Simulation summary

## reaction Ru(CH2CHCH2)2(cod)* → Ru(CH2CHCH2)(cod)* + CH2CHCH2* on Ru(0001), cod: 1,5-cyclooctadiene
r2SCAN+rVV10//rev-vdW-DF2 results
remark: the same calculation in rev-vdW-DF2 missed its lab check; it probably has a faster way to split; only an estimate, as no saddle converged
activation barrier relative to the adsorbed reactant: 0.46 eV
apparent activation barrier, referenced to the gas-phase reactant: -1.43 eV

## loss of one Cl atom from adsorbed SiClI to the surface, forming SiI* and Cl*, on Si-terminated Mo3Si(110)
optB88-vdW//rev-vdW-DF2 results
remark: the same calculation in rev-vdW-DF2 missed its lab check
activation barrier relative to the adsorbed reactant: 0.51 eV

## surface decomposition of HN(CH3)2* to N(CH3)2* + H* on the Si termination of tetragonal-phase MoSi2(112)
rev-vdW-DF2 results
remark: this method missed its lab check
activation barrier relative to the adsorbed reactant: 0.99 eV
apparent activation barrier, referenced to the gas-phase reactant: -0.43 eV

## reaction chd* → cyclo[CH2CHCHCHCHCH]* + H* on Si-terminated C54-TiSi2(111), chd: 1,3-cyclohexadiene
optB88-vdW//rev-vdW-DF2 results
remark: the same calculation in rev-vdW-DF2 missed its lab check
activation barrier relative to the adsorbed reactant: 0.79 eV
apparent activation barrier, referenced to the gas-phase reactant: -0.10 eV

## reaction Rh(acac)(CO)2* → Rh(CH3C(O)CHC(CH2)O)(CO)2* + H* on Rh(111) precovered with 5.1 H per nm², 1.57 nm² cell, acac: acetylacetonate
r2SCAN+rVV10//rev-vdW-DF2 results
remark: the same calculation in rev-vdW-DF2 missed its lab check on clean surfaces' barriers; the slab's lower magnetic state isn't used
activation barrier relative to the adsorbed reactant: 0.29 eV
apparent activation barrier, referenced to the gas-phase reactant: -3.53 eV
transition-state destabilisation relative to the clean surface, both energies referenced to the gas (positive = less stable): 0.09 eV

## the reaction Mo(CH3NCH2)(N(CH3)2)* → Mo(N(CH3)2)* + CH3NCH2* on Mo(110)
rev-vdW-DF2 results
remark: this method missed its lab check
activation barrier relative to the adsorbed reactant: 0.98 eV

## the reaction Al(CH3CH(CH2)CH3)F2* → Al(CH3CH(CH2)CH3)F* + F* on Al-terminated RuAl(100)
r2SCAN+rVV10//rev-vdW-DF2 results
remark: the same calculation in rev-vdW-DF2 missed its lab check
activation barrier relative to the adsorbed reactant: 1.27 eV
apparent activation barrier, referenced to the gas-phase reactant: -1.60 eV

## cleavage of the bond to Cl in SiCl2N(C(CH3)(NCH(CH3)2))(CH(CH3)2)* yielding SiClN(C(CH3)(NCH(CH3)2))(CH(CH3)2)* and one Cl adatom on the Ni-terminated δ-Ni2Si(100) slab (bulk axes b < a < c)
r2SCAN+rVV10//rev-vdW-DF2 results
remark: the same calculation in rev-vdW-DF2 missed its lab check; the barrier may be too low, as DFT didn't follow the whole path
activation barrier relative to the adsorbed reactant: 0.26 eV

## elementary step CH4* + * → CH3* + H* on Ir(211)
RPBE//rev-vdW-DF2 results
remark: the reactant is unbound in this method, so this means little
activation barrier relative to the adsorbed reactant: 0.31 eV

## AlH3(N(CH3)3)(a) → AlH2(N(CH3)3)(a) + H(a) on NiAl (110) with Al/Ni termination
r2SCAN+rVV10//rev-vdW-DF2 results
remark: the same calculation in rev-vdW-DF2 missed its lab check
activation barrier relative to the adsorbed reactant: 0.09 eV
apparent activation barrier, referenced to the gas-phase reactant: -2.26 eV

## O loss from CO2* to give CO* and O* on the N-terminated (10-11) facet of epsilon-TaN
optB88-vdW//rev-vdW-DF2 results
remark: the same calculation in rev-vdW-DF2 missed its lab check
activation barrier relative to the adsorbed reactant: 0.09 eV
apparent activation barrier, referenced to the gas-phase reactant: -2.52 eV

## SiH2CH2CHCH2* → CH2CHCH2* + SiH2* on Si-terminated IrSi(011) (lattice parameters b < a < c)
r2SCAN+rVV10//rev-vdW-DF2 results
remark: the same calculation in rev-vdW-DF2 missed its lab check
activation barrier relative to the adsorbed reactant: 0.88 eV

## surface reaction BHOCH(CH2N(CH3)2)(CH3)(ads) → BOCH(CH2N(CH3)2)(CH3)(ads) + H(ads) on Cu(111)
rev-vdW-DF2 results
remark: this method missed its lab check
activation barrier relative to the adsorbed reactant: 0.41 eV

## Al(CH3CH(CH2)CH3)2Cl(ad) → Al(CH3CH(CH2)CH3)2(ad) + Cl(ad) on Al3Ta(110) (Al-terminated)
rev-vdW-DF2 results
remark: this method missed its lab check; a pose with a barely broken bond is lower
activation barrier relative to the adsorbed reactant: 0.39 eV

## Al(CH3)ClI(a) → AlClI(a) + CH3(a) at the Al-terminated Al3Ti(110) surface
r2SCAN+rVV10//rev-vdW-DF2 results
remark: the same calculation in rev-vdW-DF2 missed its lab check; the top lies below the separated reactants or products
activation barrier relative to the adsorbed reactant: 0.34 eV
apparent activation barrier, referenced to the gas-phase reactant: -1.64 eV

## elementary step BH2F* + * → BHF* + H* on W(110)
rev-vdW-DF2 results
remark: this method missed its lab check
activation barrier relative to the adsorbed reactant: 0.05 eV
apparent activation barrier, referenced to the gas-phase reactant: -2.15 eV